DFT results

formula, space group, system, theory, remark, result
Fe2Pt2Ni3, I4/mmm, "(101) surface plane, t_film = 7.8 Å", DFT-PBEsol, -, electronic density of states near the Fermi level (within about 0.2 eV) 1.392 states/eV per atom; spin polarisation near the Fermi level -62.42 %; max. atomic spin moment ms 2.936 μ_B
In4NP2As, Cm, "(010) surface plane, t_film = 8.0 Å", hybrid DFT (HSE06), -, calculated lowest direct band-gap energy E_dir 1.480 eV
Ir4P3N5, P1, -, hybrid DFT (HSE06), -, formation energy from the elements -0.06 eV per atom
La2PdAu3Ge4, P4mm, "In on the Au site (5-fold site), sublattice concentration 1/12", DFT-PBEsol, -, substitution energy 0.98 eV
AuCuIn2Te4, I-4, "Cd on the Au site, sublattice concentration 1/5", DFT-PBEsol, doubtful, substitution energy -0.27 eV
WIr5Al4, P4/mmm, "(110) surface plane, t_film = 6.2 Å", DFT-PBEsol, -, electronic density of states near the Fermi level (within about 0.2 eV) 0.646 states/eV per atom
YCu2O4, C2/c, "Ag substituting for Cu, 1 in 8", hybrid DFT (HSE06), -, electronic density of states near the Fermi level (within about 0.4 eV) 0.000 states/eV per atom; total spin magnetic moment of the cell 4 μ_B; max. atomic spin moment ms 0.711 μ_B
Cs2PtCl2Br2, Pmm2, "Te on the Br site, sublattice concentration 1/8", DFT (LDA), -, total spin magnetic moment of the cell 1 μ_B; max. atomic spin moment ms 0.275 μ_B
CoPt3, R-3m, "(11-20) surface plane, t_film = 8.2 Å", DFT-PBEsol, -, electronic density of states near the Fermi level (within about 0.2 eV) 1.383 states/eV per atom; spin polarisation near the Fermi level -25.10 %; max. atomic spin moment ms 2.140 μ_B
Mg3La4Sc, P4/mmm, -, DFT-PBEsol, -, electronic density of states near the Fermi level (within about 0.2 eV) 1.166 states/eV per atom; GH 20.27 GPa; isotropic Young's modulus in the Voigt–Reuss–Hill (VRH) scheme 51.48 GPa; elastic constant C11 50.02 GPa; elastic constant C12 30.10 GPa; elastic constant C13 32.27 GPa
HfO2, C2/m, "(010) surface plane, t_film = 11.8 Å", TM, doubtful: it includes the strain energy of another functional's geometry, specific surface energy 1.68 J m⁻²
Ta3V3Si2, R32, -, hybrid DFT (HSE06), -, "electronic density of states near the Fermi level (within about 0.4 eV) 0.912 states/eV per atom; largest normal-mode wavenumber at the simulation cell's Brillouin-zone center 310.9 cm^-1; E_mix (ref. V3Si and Ta3Si, both Pm-3n) 41.00 meV/atom"
RaMg2S3, Immm, "As on the S site (6-fold site), sublattice concentration 1/27", DD-r2SCANH, -, calculated HOMO-LUMO gap 2.000 eV; total spin magnetic moment of the cell 1 μ_B; max. atomic spin moment ms 0.354 μ_B
VB3, R-3m, -, PET-MAD-S 1.6 (machine-learned potential), -, elastic constant C44 156.4 GPa; ν_VRH 0.188; vL (polycrystal) 10.63 km s⁻¹; shear sound speed (polycrystalline) 6.595 km s⁻¹; θD^el 1094 K
ordered Zn0.625Hg0.375Se0.5Te0.5, Cm, -, DFT (r2SCAN), -, mean separation ⟨d⟩ between zinc and its 4 closest neighbors 2.569 Å; mean separation ⟨d⟩ between mercury and its 4 closest neighbors 2.753 Å
CrZn3Ir5, Imm2, -, DFT (r2SCAN), -, "electronic density of states near the Fermi level (within about 0.4 eV) 0.675 states/eV per atom; spin polarisation near the Fermi level 15.39 %; max. atomic spin moment ms 2.672 μ_B; E_mix (ref. CrIr8 and CrZn8, both I4/mmm) -74.28 meV/atom"